Simulation summary

Calculations on triclinic TaI$_{2}$BrF$_{6}$ (P1) with r2SCAN+D4 yield a theoretical band gap of 1.84 eV.
With HSE06, we obtain for trigonal NaZn$_{3}$ScO$_{5}$ (P3m1) a theoretical band gap of 3.30 eV.
Calculations on FeOCl-type titanium nitride bromide with HSE06 yield a theoretical band gap of 1.57 eV.
With r²SCAN, we obtain for orthorhombic MgGa$_{2}$ (Cmmm) a theoretical band gap of 0.00 eV.
Calculations on orthorhombic indium monofluoride (Pbcm) with HSE06 yield a theoretical band gap of 1.25 eV.
Calculations on rhombohedral ErBiO$_{3}$ (R3c) with HSE06 (remark: 4f levels left out) yield a theoretical band gap of 4.28 eV.
Calculations on Cs2Bi2ZnS5 (Pnma) with HSE06 yield a theoretical band gap of 2.40 eV.
Calculations on Zn3MoN4 (Pmn21) with r²SCAN yield a theoretical band gap of 2.46 eV.
With HSE06, we obtain for cubic LiScIn$_{2}$Cl$_{6}$ (Fm$\bar{3}$m) a theoretical band gap of 4.19 eV.
Calculations on trigonal barium antimonate (P$\bar{3}$1m) with r²SCAN yield a theoretical band gap of 3.79 eV.
With HSE06, we obtain for rock salt lanthanum arsenide a theoretical band gap of 0.00 eV.
Calculations on cubic Sc$_{3}$ZnC (Pm$\bar{3}$m) with r²SCAN yield a theoretical band gap of 0.00 eV.